Simulation summary

When a suspended 1.27 nm diameter [2$\bar{1}$$\bar{1}$0]-oriented nanowire of hexagonal cobalt (Co) [P6$_{3}$/mmc] (30 atoms per unit cell) is calculated with RPBE on rescaled PBEsol geometries, the g(E$_{F}$), electronic density of states per atom at the Fermi level is 1.06 states/(eV atom). We ran PBEsol on rescaled r²SCAN geometries on a suspended 0.47 nm diameter [111]-oriented nanowire of cubic gold (Au) [Fm$\bar{3}$m] (7 atoms per unit cell) and found that its g(E$_{F}$), electronic density of states per atom at the Fermi level is 1.00 states/(eV atom). We ran PBEsol on chemical (antisite) disorder in tetragonal molybdenum disilicide (MoSi$_{2}$) [I4/mmm] (degree of long-range order η = 0.50, 1 for perfect order, 0 for a random alloy) (remark: run without spin, though such a defect may be magnetic; the lattice partly rebuilt itself on relaxing; a cell changed shape, which a film might not allow) and found that its g(E$_{F}$), electronic density of states per atom at the Fermi level is 0.38 states/(eV atom) and its total energy per atom referenced to the perfect lattice is 0.438 eV/atom. When a free-standing 4.97 nm thick (0001) film of WC [P-6m2] (35 atomic layers, both faces W-terminated) is calculated with RPBE on rescaled r²SCAN geometries (remark: its bands differ slightly from the self-consistent ones), the g(E$_{F}$), electronic density of states per atom at the Fermi level is 0.166 states/(eV atom). We ran RPBE on rescaled r²SCAN geometries on a freestanding 1.82-nm-thick (110)-oriented thin film of tetragonal tungsten disilicide (WSi$_{2}$) [I4/mmm] (8 monolayers) and found that its g(E$_{F}$), electronic density of states per atom at the Fermi level is 0.444 states/(eV atom). When a freestanding 0.84-nm-thick (001)-oriented thin film of orthorhombic nickel monosilicide (NiSi) [Pnma] (12 atomic layers, Si termination top and bottom, bulk-truncated d$_{12}$(Si–Ni) = 0.59 Å, ordered O adatoms (5.9 nm⁻²) on the top face only) is calculated with PBEsol on rescaled r²SCAN geometries, the electronic density of states D(E$_{F}$) per atom of the conducting material is 0.373 states/(eV atom). When a suspended 0.98 nm diameter [110]-oriented nanowire of cubic platinum (Pt) [Fm$\bar{3}$m] (14 atoms per unit cell) is calculated with r²SCAN on rescaled PBEsol geometries, the g(E$_{F}$), electronic density of states per atom at the Fermi level is 1.13 states/(eV atom). When a random distribution of Hf on the Al sublattice of tetragonal Al$_{3}$Hf [I4/mmm] (D0₂₂-type, defect concentration 8% on the aluminum sublattice, 6.2 per 100 sites overall) is calculated with r²SCAN on PBEsol geometries, the g(E$_{F}$), electronic density of states per atom at the Fermi level is 0.40 states/(eV atom). We ran r²SCAN on PBEsol geometries on randomly placed C atoms on Si sites in NiSi2 [Fm-3m] (12.1 per 100 lattice sites, or 18% of the Si sites) (remark: the lattice partly rebuilt itself on relaxing; a cell changed shape, which a film might not allow; not fully relaxed) and found that its g(E$_{F}$), electronic density of states per atom at the Fermi level is 0.26 states/(eV atom). We ran PBEsol on rescaled r²SCAN geometries on a suspended 0.45 nm diameter [001]-oriented nanowire of orthorhombic Ru$_{2}$Si [Pnma] (9 atoms per unit cell, composition Ru$_{6}$Si$_{3}$) (remark: partly reconstructed from the ideal cut) and found that its g(E$_{F}$), electronic density of states per atom at the Fermi level is 0.955 states/(eV atom). We ran PBEsol on rescaled r²SCAN geometries on a free-standing 1.09 nm diameter [110] nanowire of Ta [Im-3m] (24 atoms per repeat) (remark: functionals differ widely on its moments) and found that its g(E$_{F}$), electronic density of states per atom at the Fermi level is 1.14 states/(eV atom). When a freestanding 0.77-nm-thick (100)-oriented thin film of cubic iridium (Ir) [Fm$\bar{3}$m] (4-atomic-layer slab, ordered Cl adsorption on the top side at a coverage of 6.7 × 10¹⁴ atoms/cm²) is calculated with PBEsol + non-self-consistent spin-orbit coupling on rescaled r²SCAN geometries, the electronic density of states D(E$_{F}$) per atom of the conducting material is 1.19 states/(eV atom). We ran PBEsol on a random distribution of Cu on the Al sublattice of tetragonal copper dialuminide (CuAl$_{2}$) [I4/mcm] (6.2 defects per 100 lattice sites, i.e. 9% of the Al sublattice) and found that its g(E$_{F}$), electronic density of states per atom at the Fermi level is 0.38 states/(eV atom). When a random distribution of Al on the Rh sublattice of cubic rhodium (Rh) [Fm$\bar{3}$m] (N$_{defects}$/N$_{sites}$ = 2.9/100) is calculated with PBEsol, the g(E$_{F}$), electronic density of states per atom at the Fermi level is 1.2 states/(eV atom). We ran PBEsol on rescaled r²SCAN geometries on a freestanding 0.92-nm-thick (100)-oriented thin film of cubic zirconium nitride (ZrN) [Fm$\bar{3}$m] (4 monolayers) and found that its g(E$_{F}$), electronic density of states per atom at the Fermi level is 0.411 states/(eV atom). We ran r²SCAN on PBEsol geometries on C atoms randomly occupying interstitial sites in cubic cobalt monosilicide (CoSi) [P2$_{1}$3] (N$_{defects}$/N$_{sites}$ = 6.2/100) (remark: the interstitials may not be on their most stable site; a cell changed shape, which a film might not allow; not fully relaxed) and found that its g(E$_{F}$), electronic density of states per atom at the Fermi level is 0.33 states/(eV atom).